Simulation summary

With DFT (r2SCAN), we obtain for K2MgZrMo4O16 (C2/m) an average Bader volume per K atom of 19.7 Å3, an average Bader volume per Mg atom of 4.7 Å3, an average Bader volume per Zr atom of 10.1 Å3, an average Bader volume per Mo atom of 11.4 Å3 and an average Bader volume per O atom of 18.7 Å3.

With r2SCAN+rVV10, we obtain for Ga(NO2)(NO3)4 (C2) an average Bader volume per Ga atom of 7.6 Å3, an average Bader volume per N atom of 5.6 Å3 and an average Bader volume per O atom of 14.4 Å3.

With r2SCAN+rVV10, we obtain for rubidium silver tantalum bromide (RbAg2TaBr8) (P-1) an average Bader volume per Rb atom of 29.9 Å3, an average Bader volume per Ag atom of 22.3 Å3, an average Bader volume per Ta atom of 12.2 Å3 and an average Bader volume per Br atom of 36.3 Å3.

Calculations on tantalum sulfide (Ta5S8) (C2/m) with r2SCAN+rVV10 yield an average Bader volume per Ta atom of 13.2 Å3 and an average Bader volume per S atom of 21.0 Å3.

Calculations on CuP15 (P-1) with r2SCAN+rVV10 yield an average Bader volume per Cu atom of 15.3 Å3 and an average Bader volume per P atom of 19.9 Å3.

Calculations on copper nickel silicide (Cu2NiSi) (P4/mmm) with DFT (r2SCAN) yield an average Bader volume per Cu atom of 10.6 Å3, an average Bader volume per Ni atom of 11.1 Å3 and an average Bader volume per Si atom of 12.3 Å3.

Calculations on Y10Bi3Sb3 (P-62m) with r2SCAN+rVV10 yield an average Bader volume per Y atom of 20.4 Å3, an average Bader volume per Bi atom of 40.9 Å3 and an average Bader volume per Sb atom of 40.4 Å3.

With DFT (r2SCAN), we obtain for Sr2Zn2Sn3 (Cmcm) an average Bader volume per Sr atom of 20.7 Å3, an average Bader volume per Zn atom of 19.9 Å3 and an average Bader volume per Sn atom of 35.7 Å3.

Calculations on GeVTe3 (P-1) with r2SCAN+rVV10 yield an average Bader volume per Ge atom of 19.5 Å3, an average Bader volume per V atom of 12.6 Å3 and an average Bader volume per Te atom of 36.3 Å3.

With DFT (r2SCAN), we obtain for the Ba-Sn-Bi compound Ba3Sn9Bi2 (Immm) an average Bader volume per Ba atom of 29.6 Å3, an average Bader volume per Sn atom of 32.7 Å3 and an average Bader volume per Bi atom of 38.1 Å3.

Calculations on thallium uranium oxide (Tl2U2O7) (Imma) with DFT (r2SCAN) yield an average Bader volume per Tl atom of 28.8 Å3, an average Bader volume per U atom of 14.5 Å3 and an average Bader volume per O atom of 15.3 Å3.

Calculations on Na6MnBr6Cl2 (Fm-3m) with r2SCAN+U+rVV10 yield an average Bader volume per Na atom of 9.3 Å3, an average Bader volume per Mn atom of 12.4 Å3, an average Bader volume per Br atom of 39.8 Å3 and an average Bader volume per Cl atom of 36.4 Å3.